electron-induced dipolar dissociation of gaseous CH3CCl3 into Cl⁻ and CH3CCl2⁺, parent molecule: 1,1,1-trichloroethane; PBE0-D3(BJ)//ωB97X-D3(BJ) (remark: not checked against measurements); thermodynamic energy threshold E_thr at 0 K 7.16 eV
amorphous InGaZnO_x (In/Ga/Zn molar ratio 1/1/4), 12 Ga atoms, pristine, quenched model 2; r²SCAN (remark: not checked against measurements; a learned potential made the glass); standard deviation of per-atom Ga 1s binding-energy shifts in the initial-state approximation 0.26 eV; lowest Ga 1s core-electron binding energy (CEBE) shift from the site average in the initial-state picture -0.32 eV; ΔBE_max(Ga 1s) (initial-state approximation, referenced to the site average) 0.52 eV
formation of tmm* and O* from CH2C(CH2)CH2O* on the (10-11) surface of ruthenium, tmm: trimethylenemethane; rev-vdW-DF2 (remark: this method missed its lab check); forward activation barrier from the adsorbed reactant 0.62 eV
production of GeH3⁻ plus GeH by dissociative attachment of a free electron to vapor-phase GeH(GeH3); r2SCAN-D4//ωB97X-D3(BJ) (remark: not checked against measurements); thermodynamic energy threshold E_thr at 0 K 0.69 eV
NbSi2 (P6422), (10-12) surface, outer planes as cut: Si/NbSi/Nb/NbSi at depths of 0.0/0.4/0.8/1.3 Å; RPBE//rev-vdW-DF2 (remark: not checked against measurements); E_surf (at mid-range chemical potentials) 2.31 J m⁻²
cyclo-C(CC)CCHCHCH/IrAl(110) (Al/Ir termination); rev-vdW-DF2 (remark: this method missed its lab check); energy of formation from CH4(g) and H2(g) 9.21 eV
(111) surface of copper with one adatom, reaction Cu* + Hacac(g) → Cu(acac)(g) + 0.5 H2(g) at the added Cu atom (originally bonded to 3 Cu), 1.37 nm² surface cell; rev-vdW-DF2//r2SCAN+rVV10 (remark: not checked against measurements); total reaction energy per atom removed 1.41 eV
amorphous InGaZnO_x (In/Ga/Zn molar ratio 2/1/1), O atom (neighbours Ga at 2.06 Å (which has 5 O), Zn at 2.09 Å (5 O), In at 2.11 Å (6 O), In at 2.23 Å (6 O)), quenched configuration 2, free of defects, after an energy-lowering rearrangement, broadening width 1 eV, measured ZnO peak used as the energy calibration standard; LAK with a full core hole on r2SCAN geometries (remark: such values missed their lab check; a learned potential made the glass); O K-edge XANES onset energy at σ = 0.25 Mb 531.85 eV; O K-edge XAS centroid (528–548 eV) 538.36 eV; O K-edge XANES peak energy (peak 1 of 3) 535.1 eV; energy of the 2nd of 3 maxima in the oxygen K-edge X-ray absorption spectrum 537.2 eV; O K-edge photoabsorption peak location (no. 3 of 3) 541.7 eV